Computed values

Co2NiAl4 intermetallic (space group R3m, #160), (11-20) surface plane, 4.1 Å thick film | PBEsol | density of states within about 0.2 eV of the Fermi level: 0.911 states/eV per atom | largest spin moment on one atom: 1.308 μB